Ir(CH3C(O)CHC(CH2)O)(acac)2 adsorbed on Ir(100) (acac: acetylacetonate) was studied in RPBE//rev-vdW-DF2 (remark: the same calculation in rev-vdW-DF2 missed its lab check), where its formation energy (against Ir(s), CH4(g), H2O(g) and H2(g)) equals 20.92 eV.